Calculated properties

G0W0@r2SCAN + r2SCAN relaxation energies gives a Ni interstitial in sellaite (magnesium fluoride) (remark: a lower state may be missing; less sure for a partly filled d or f shell; the host's gap may be too narrow; not converged with the cell's size; not checked against measurements) a transition level above valence band (+1/0) of 9.41 eV and a transition level above valence band (0/-1) of 11.32 eV.

r2SCAN with HSE06 band edges predicts that a Fe interstitial in ζ-niobium pentoxide (remark: a lower state may be missing; less sure for a partly filled d or f shell; a charge may not be stable; the host's gap is unsure) has a transition level above valence band (+4/+3) of 1.29 eV and a transition level below conduction band (+4/+3) of 2.77 eV.

r2SCAN predicts that interstitial O in amorphous Ga-Zn-O with an Ga/Zn atomic ratio of 1/5 (at a site where it rests at charge 0 as a peroxide ion, with O bonded to Zn at 1.93 Å, Zn at 2.08 Å, and O bonded to Zn at 1.94 Å, Zn at 1.98 Å) (remark: a learned potential made the glass; not checked against measurements, and a related check on crystals missed; one site in one model; includes a lasting rearrangement of the glass) has a transition level above valence band (0/-2) of 0.28 eV.

HSE06 predicts that a Cr atom occupying an In lattice site in ZB indium phosphide (net spin 2 μB at charge +1 and 3 μB at charge 0) (remark: may be a broken-symmetry spin state) has a transition level above valence band (+1/0) of 0.20 eV and a transition level below conduction band (+1/0) of 1.14 eV. Measurements on InP (F-43m) find a defect level above the valence band of 0.61 eV (for Cr, donor, Cr4+/Cr3+, DLTS and DLOS).

DD-r2SCAN predicts that substitutional Sn adjacent to substitutional Se in diamond cubic silicon (in its lowest form at each charge) has a transition level above valence band (+1/0) of 0.87 eV, a pressure coefficient of the transition level's height above the valence band (+1/0) of -9 meV/GPa and a pressure coefficient of the transition level's depth below the conduction band (+1/0) of -8 meV/GPa.

HSE06 predicts that a Nb atom occupying a Si lattice site in 4H-silicon carbide (in its lowest form at each charge) (remark: not checked against measurements) has a transition level above valence band (0/-1) of 2.80 eV, a pressure coefficient of the transition level's height above the valence band (0/-1) of 7 meV/GPa and a pressure coefficient of the transition level's depth below the conduction band (0/-1) of -5 meV/GPa.

G0W0@r2SCAN + r2SCAN relaxation energies gives a Ge atom occupying a Se lattice site in cubic ordered Mg0.25Zn0.75Se (P-43m) (an ordered alloy) (remark: a charge may not be stable; the host's gap may be too narrow; not converged with the cell's size; not checked against measurements) a transition level above valence band (-1/-2) of 2.89 eV.

HSE06 predicts that Mg_Mo point defect in suspended monolayer 2H-MoSe2 (remark: such values missed their lab check) has a transition level above valence band (0/-1) of 0.84 eV, a transition level below conduction band (0/-1) of 1.14 eV, a transition level relative to the vacuum level (0/-1) of -4.88 eV, a transition level above valence band (-1/-2) of 1.98 eV, a transition level below conduction band (-1/-2) of -0.01 eV and a transition level relative to the vacuum level (-1/-2) of -3.74 eV.

HSE06 gives a Be atom occupying a Hf lattice site in ordered Hf0.5Zr0.5O2 (Cmmm) (remark: the host's gap may be too narrow) a transition level above valence band (+2/+1) of 1.12 eV and a transition level below conduction band (+2/+1) of 4.24 eV.

DD-RSH-CAM predicts that an In atom occupying a Ge lattice site in triclinic ordered GeSe0.75S0.25 (P-1) (an ordered alloy, on the 2i site with 1 S + 2 Se neighbours at a mean 2.53 Å) (remark: a charge may not be stable; this method missed its lab check) has a transition level above valence band (+1/0) of 0.37 eV, a transition level below conduction band (+1/0) of 1.04 eV, a transition level above valence band (0/-1) of 0.50 eV and a transition level below conduction band (0/-1) of 0.91 eV.

HSE06 predicts that a Mo atom occupying an Al lattice site in cubic ordered Ga0.75Al0.25P (P-43m) (an ordered alloy) (remark: less sure for a partly filled d or f shell) has a transition level above valence band (+1/0) of 1.04 eV, a transition level below conduction band (+1/0) of 1.25 eV, a transition level above valence band (0/-1) of 1.59 eV and a transition level below conduction band (0/-1) of 0.70 eV.

DD-r2SCAN gives a Hf atom occupying a Mg lattice site in periclase (magnesium oxide) (net spin 0 μB at charge +2 and 1 μB at charge +1) a transition level above valence band (+2/+1) of 6.63 eV and a transition level below conduction band (+2/+1) of 1.99 eV.

G0W0@r2SCAN + r2SCAN relaxation energies predicts that an Ir atom occupying a Si lattice site in zircon (ZrSiO4) (remark: spin-orbit coupling matters here, and is left out; less sure for a partly filled d or f shell; the host's gap may be too narrow; not converged with the cell's size; not checked against measurements) has a transition level above valence band (+2/+1) of 1.60 eV, a transition level above valence band (+1/0) of 2.41 eV, a transition level above valence band (0/-1) of 4.18 eV and a transition level above valence band (-1/-2) of 4.94 eV.

r2SCAN+rVV10 gives substitutional F on the S site in a freestanding puckered GeS monolayer (remark: such values missed their lab check) a transition level above valence band (+1/0) of 0.77 eV, a transition level below conduction band (+1/0) of 1.21 eV and a transition level relative to the vacuum level (+1/0) of -4.56 eV.

HISS gives Li on Ga's site next to a vacancy of O in beta-Ga2O3 (C2/m) (on the O site with 3 Ga neighbours at a mean 1.91 Å and the Ga site with 6 O neighbours at a mean 2.00 Å, net spin 1 μB at charge -1 and 0 μB at charge -2, in a metastable form at charge -2) (remark: one charge is never the lowest (negative U); this method missed its lab check) a transition level above valence band (-1/-2) of 4.28 eV and a transition level below conduction band (-1/-2) of 1.12 eV.

HISS gives a H interstitial adjacent to a N atom occupying an As lattice site in ZB gallium arsenide (net spin 1 μB at charge 0 and 0 μB at charge -1, in a metastable form at charge -1) (remark: this method missed its lab check) a transition level above valence band (0/-1) of 1.60 eV and a transition level below conduction band (0/-1) of 0.12 eV.